Simulation summary

At the r2SCAN+rVV10 level, cubic Te (tellurium) (Pm-3m) shows a magnetization M of 0.00 μ_B/atom.
According to r2SCAN+rVV10, orthorhombic CeLiNH2 (Cmcm) has a magnetization M of 0.00 μ_B/atom.
At the r2SCAN+rVV10 level, tetragonal PdK3C2F (P4/mmm) shows a magnetization M of 0.00 μ_B/atom.
According to r2SCAN+rVV10, triclinic CrCa2N3 (P-1) has a magnetization M of 0.00 μ_B/atom.
According to r²SCAN, trigonal Zn4Lu2KGe2 (P-3m1) has a magnetization M of 0.00 μ_B/atom.
At the GGA-PBEsol level, Tl2Pd5Se6 (R-3m) shows a magnetization M of 0.00 μ_B/atom.
At the r²SCAN level, tetragonal Cu2HgI4 (copper tetraiodomercurate) (P-42m) shows a magnetization M of 0.00 μ_B/atom.
At the r²SCAN level, trigonal In3Pt2 (P-3m1) shows a magnetization M of 0.00 μ_B/atom.
At the r²SCAN level, rhombohedral WV2LiO6 (R3) shows a magnetization M of 0.00 μ_B/atom.
At the r²SCAN level, tetragonal ReTiHf (I4mm) shows a magnetization M of 0.39 μ_B/atom.
According to r2SCAN+rVV10, orthorhombic HfRbCsO3 (Cmcm) has a magnetization M of 0.00 μ_B/atom.
According to r²SCAN, orthorhombic Na2SiP2 (Ibam) has a magnetization M of 0.00 μ_B/atom.
At the r2SCAN+rVV10 level, hexagonal NbNaN2 (P6_3/mmc) shows a magnetization M of 0.00 μ_B/atom.
At the GGA-PBE level, tetragonal In2Zn2Lu (I4/mmm) shows a magnetization M of 0.00 μ_B/atom.
At the r²SCAN level, rhombohedral In7GeIrO7 (R3m) shows a magnetization M of 0.00 μ_B/atom.
According to r²SCAN, SrPdSi3 (I4mm) has a magnetization M of 0.00 μ_B/atom.
According to HSE06, cubic Nb3As2Se5 (I-43m) has a magnetization M of 0.00 μ_B/atom.
According to HSE06, Bi2TiMoO8 (C2) has a magnetization M of 0.00 μ_B/atom.
According to HSE06, cubic HgCsBO3 (P2_13) has a magnetization M of 0.00 μ_B/atom.
According to HSE06, two-layer pseudowollastonite (monocalcium silicate) has a magnetization M of 0.00 μ_B/atom.
At the GGA-PBE level, tetragonal Co2Mn2C (P4/mmm) shows a magnetization M of 0.51 μ_B/atom.
At the r2SCAN+D4 level, tetragonal CuHS (P4/nmm) shows a magnetization M of 0.00 μ_B/atom.
At the r2SCAN+rVV10 level, NiHf2S4 (Cm) shows a magnetization M of 0.00 μ_B/atom.
At the r2SCAN+rVV10 level, orthorhombic Tl3NaSe4 (Cccm) shows a magnetization M of 0.00 μ_B/atom.